First-principles data

Within r²SCAN, the a-Al2O3–largely disordered Ca3Sc interface, interfacial oxygen 4.5 nm⁻² (remark: a learned potential made the glass) is found to have a metal work function after separation from the dielectric of 2.878 eV.